Computed values

* CrAu4 [No. 12], biaxially strained by +4.5% in the (001) plane: GGA-PBEsol longest distance from Cr to its first shell of neighbours 2.962 Å, strain normal to the (001) plane -5.388 %